Computed values

Ba2MgS2Br2 (No. 139), -2% biaxial strain in the (100) plane by r2SCAN meta-GGA => energy relative to the unstrained structure 6.079 meV/atom, average of the two in-plane principal stresses (tension taken as positive) -1.725 GPa
Hg3Zn2Te5 (No. 119), +1.2% uniaxial strain along [001] by r2SCAN meta-GGA => energy relative to the unstrained structure 0.436 meV/atom, σ (uniaxial, tension positive) 0.362 GPa
Rb2YScSe4 (P2/m), -1.2% uniaxial strain along [001] by DFT (PBEsol) => energy relative to the unstrained structure 0.824 meV/atom, σ (uniaxial, tension positive) -0.786 GPa
3R-CuAlO2, -2% uniaxial strain along [0001] by PET-OMat-S (machine-learned potential) => energy relative to the unstrained structure 6.325 meV/atom, σ (uniaxial, tension positive) -9.954 GPa
tetradymite-type Sb2SeTe2 (No. 166), +2.25% shear strain between [1-100] and [0001] by rVV10 => energy relative to the unstrained structure 1.050 meV/atom, τ 0.444 GPa
Ga2AlP3 (No. 119), +1.5% biaxial strain in the (001) plane, other dimensions held by r2SCAN meta-GGA => energy relative to the unstrained structure 5.147 meV/atom, average of the two in-plane principal stresses (tension taken as positive) 2.824 GPa
Cu6SnWSe4S4 (No. 44), +2.4% biaxial strain in the (010) plane by r2SCAN+SOC => energy relative to the unstrained structure 7.335 meV/atom, average of the two in-plane principal stresses (tension taken as positive) 2.285 GPa
RuCoNiAl3 (No. 99), +2% biaxial strain in the (001) plane, other dimensions held by DFT (PBEsol) => energy relative to the unstrained structure 12.61 meV/atom, average of the two in-plane principal stresses (tension taken as positive) 7.913 GPa
MgHgZn2S4 (No. 160), -1.2% biaxial strain in the (0001) plane by PET-MAD-S 1.6+D3(BJ) (machine-learned potential) => energy relative to the unstrained structure 2.246 meV/atom, average of the two in-plane principal stresses (tension taken as positive) -1.414 GPa
magnesite (MgCO3) (R-3c), -1.5% uniaxial strain along [1-100] by DFT (PBEsol) => energy relative to the unstrained structure 1.515 meV/atom, σ (uniaxial, tension positive) -3.224 GPa
HgMgSe2 (No. 26), +2.4% biaxial strain in the (001) plane by r2SCAN meta-GGA => energy relative to the unstrained structure 7.993 meV/atom, average of the two in-plane principal stresses (tension taken as positive) 1.877 GPa
orthorhombic LaLuO3, -1% biaxial strain in the (001) plane by r2SCAN meta-GGA => energy relative to the unstrained structure 2.352 meV/atom, average of the two in-plane principal stresses (tension taken as positive) -2.613 GPa
InAlP2 (No. 115), -1.5% biaxial strain in the (100) plane by PET-MAD-S 1.6 (machine-learned potential) => energy relative to the unstrained structure 4.834 meV/atom, average of the two in-plane principal stresses (tension taken as positive) -2.263 GPa
YSc5AlN7 (R3m), -2% uniaxial strain along [1-100] by DFT (PBEsol) => energy relative to the unstrained structure 5.142 meV/atom, σ (uniaxial, tension positive) -7.416 GPa
HfZr2TiO8 (No. 111), +0.5% biaxial strain in the (100) plane by PET-OMat-S (machine-learned potential) => energy relative to the unstrained structure 0.691 meV/atom, average of the two in-plane principal stresses (tension taken as positive) 1.968 GPa
SrNiTeO6 (No. 149), +3.6% biaxial strain in the (0001) plane, other dimensions held by SevenNet-0+D3(BJ) (machine-learned potential) => energy relative to the unstrained structure 24.76 meV/atom, average of the two in-plane principal stresses (tension taken as positive) 7.054 GPa
α-Ge3N4, +1.2% biaxial strain in the (11-20) plane by DFT (PBEsol) (remark: doubtful: the cell isn't fully relaxed) => energy relative to the unstrained structure 3.698 meV/atom, average of the two in-plane principal stresses (tension taken as positive) 3.941 GPa
Al3PSb2 (No. 44), +3% biaxial strain in the (001) plane by DFT (PBEsol) => energy relative to the unstrained structure 12.34 meV/atom, average of the two in-plane principal stresses (tension taken as positive) 2.476 GPa
zinc-blende GaN, -3% uniaxial strain along [111] by MS-B86bl => energy relative to the unstrained structure 12.62 meV/atom, σ (uniaxial, tension positive) -11.48 GPa
Cd2Zn3Te5 (I-4m2), +3.6% shear strain between [100] and [001] by r2SCAN+SOC => energy relative to the unstrained structure 3.235 meV/atom, τ 0.924 GPa
Zn4InGaO7 (P63/mmc), +1.2% biaxial strain in the (0001) plane by BEEF-vdW => energy relative to the unstrained structure 2.492 meV/atom, average of the two in-plane principal stresses (tension taken as positive) 2.843 GPa
MgZnO2 (Pmmn), +0.75% biaxial strain in the (100) plane by PET-OMat-S (machine-learned potential) => energy relative to the unstrained structure 1.058 meV/atom, average of the two in-plane principal stresses (tension taken as positive) 2.307 GPa
MgCd4Se5 (No. 160), +2.4% biaxial strain in the (0001) plane by r2SCAN meta-GGA => energy relative to the unstrained structure 8.619 meV/atom, average of the two in-plane principal stresses (tension taken as positive) 1.996 GPa
half-Heusler TaIrGe, +2% biaxial strain in the (110) plane, other dimensions held by r2SCAN meta-GGA => energy relative to the unstrained structure 20.93 meV/atom, average of the two in-plane principal stresses (tension taken as positive) 8.952 GPa